diamond cubic Si (Fd-3m), B on Si's site next to interstitial Mn, charge +1, spin 5/2, about C3v symmetry, nucleus: Si with 4 Si at 2.36 to 2.42 Å and 1 Mn at 2.82 Å, 2.82 Å from the atom with the most spin, mean of 3 alike
functional: r2SCAN on HSE06 geometries
remark: the isotropic part lacks core polarization
Si-29 contact hyperfine constant: -5.52 MHz
axial component b of the ²⁹Si hyperfine tensor (A∥ = a + 2b): -1.04 MHz